Calculated properties

HfPd₄Sn₃ (R3̄m) / DFT (r2SCAN) / electronic DOS in a window of about ±0.2 eV centered on the Fermi energy: 0.407 states/eV per atom
U2Ir2In (P4/mbm) / DFT (PBEsol) / electronic DOS in a window of about ±0.2 eV centered on the Fermi energy: 1.929 states/eV per atom / spin polarisation in the vicinity of the Fermi level: 41.24 % / max. atomic spin moment m_s: 0.447 μ_B
PdPt₅B₂ (Immm), on the lattice of PdNi5B2 / DFT (PBEsol) / electronic DOS in a window of about ±0.2 eV centered on the Fermi energy: 0.410 states/eV per atom / Hill-averaged shear modulus G_H: 128.3 GPa / polycrystalline Young's modulus (Hill): 366.2 GPa / ν_H: 0.427 / longitudinal acoustic velocity (polycrystalline average): 6.648 km/s / transverse acoustic velocity v_T in polycrystalline form: 2.369 km/s
2H-WSSe / TASK / electronic DOS in a window of about ±0.2 eV centered on the Fermi energy: 0.356 states/eV per atom
Ba₄RhP (C2/m), +1.6% biaxial strain in the (001) plane / v2-sregTM / electronic DOS in a window of about ±0.2 eV centered on the Fermi energy: 0.702 states/eV per atom
FeCo₂InN (P4/mmm) / DFT (PBEsol) / electronic DOS in a window of about ±0.2 eV centered on the Fermi energy: 1.039 states/eV per atom / spin polarisation in the vicinity of the Fermi level: -37.34 % / Hill-averaged shear modulus G_H: 95.29 GPa / polycrystalline Young's modulus (Hill): 246.8 GPa / stiffness matrix element C11: 349.8 GPa / stiffness matrix element C12: 139.2 GPa
CeIrAl₄Ga₂ (P4/mmm) / DFT (PBEsol) (remark: doubtful: the average over energy may be far from the value at the Fermi level itself, and can even change the other way) / electronic DOS in a window of about ±0.2 eV centered on the Fermi energy: 0.893 states/eV per atom
Fe₂CoPd (Cmmm), +0.5% biaxial strain in the (001) plane / DFT (PBEsol) / electronic DOS in a window of about ±0.2 eV centered on the Fermi energy: 0.730 states/eV per atom / spin polarisation in the vicinity of the Fermi level: -58.13 % / max. atomic spin moment m_s: 2.812 μ_B / energy relative to the unstrained structure: 0.530 meV/atom / average in-plane stress (tensile positive): 1.597 GPa
MgLa₂CrO₆ (R3̄), +1.6% biaxial strain in the (0001) plane, other dimensions held / WC / electronic DOS in a window of about ±0.2 eV centered on the Fermi energy: 0.544 states/eV per atom / spin polarisation in the vicinity of the Fermi level: 100 % / max. atomic spin moment m_s: 1.751 μ_B
Co₂PtAl₃ (P4/mmm) / hybrid DFT (HSE06) / electronic DOS in a window of about ±0.2 eV centered on the Fermi energy: 0.156 states/eV per atom
Ge₆Si₃C (R3m), +2.4% biaxial strain in the (0001) plane / GFN1-xTB (tight binding) / electronic DOS in a window of about ±0.2 eV centered on the Fermi energy: 0.100 states/eV per atom
HfNbS₃Te (P3m1), -0.75% uniaxial strain along [1-100] / rev-vdW-DF2 (remark: doubtful) / electronic DOS in a window of about ±0.2 eV centered on the Fermi energy: 0.590 states/eV per atom
alpha-yttrium dicarbide / DFT (r2SCAN) / electronic DOS in a window of about ±0.2 eV centered on the Fermi energy: 0.242 states/eV per atom / average band velocity magnitude at E_F: 9.649 10⁵ m/s
Ti₄Mo₃ (C2/m), +3% biaxial strain in the (100) plane / hybrid DFT (HSE06) (remark: doubtful: the average over energy may be far from the value at the Fermi level itself, and can even change the other way) / electronic DOS in a window of about ±0.2 eV centered on the Fermi energy: 0.874 states/eV per atom
InTaNi₂ (P4/mmm) / AM05 / electronic DOS in a window of about ±0.2 eV centered on the Fermi energy: 0.651 states/eV per atom / average band velocity magnitude at E_F: 3.406 10⁵ m/s
LaFeSi (P4/nmm), +3% biaxial strain in the (100) plane, other dimensions held / optB88-vdW / electronic DOS in a window of about ±0.2 eV centered on the Fermi energy: 0.973 states/eV per atom / energy relative to the unstrained structure: 17.59 meV/atom / average in-plane stress (tensile positive): 4.319 GPa
BaPdAgGa (R3m) / DFT-LDA / electronic DOS in a window of about ±0.2 eV centered on the Fermi energy: 0.577 states/eV per atom / average band velocity magnitude at E_F: 5.290 10⁵ m/s
bcc vanadium metal, +2.25% uniaxial strain along [111], other dimensions held / hybrid DFT (HSE06) / electronic DOS in a window of about ±0.2 eV centered on the Fermi energy: 1.336 states/eV per atom / average band velocity magnitude at E_F: 5.131 10⁵ m/s / energy relative to the unstrained structure: 3.408 meV/atom / σ (uniaxial, tension positive): 4.252 GPa
Hf₄B₂GeZn (P6̄m2), on the lattice of Hf4C2GeZn / mBEEF / electronic DOS in a window of about ±0.2 eV centered on the Fermi energy: 0.519 states/eV per atom
YLuBi₂ (P4/mmm) / HSEsol / electronic DOS in a window of about ±0.2 eV centered on the Fermi energy: 0.091 states/eV per atom
delafossite PdCoO2 (R-3m), +1.5% shear strain between [1-100] and [0001] / r2SCAN-L / electronic DOS in a window of about ±0.2 eV centered on the Fermi energy: 0.148 states/eV per atom
Ta₅RuGe₂ (P4̄m2) / OFR2 / electronic DOS in a window of about ±0.2 eV centered on the Fermi energy: 0.428 states/eV per atom
Ni₃Cu₂Zn₃ (Immm) / vdW-DF3-opt1 / electronic DOS in a window of about ±0.2 eV centered on the Fermi energy: 0.389 states/eV per atom
monostrontium ruthenate (P6₃mc), at 5 GPa / hybrid DFT (HSE06) / electronic DOS in a window of about ±0.2 eV centered on the Fermi energy: 0.460 states/eV per atom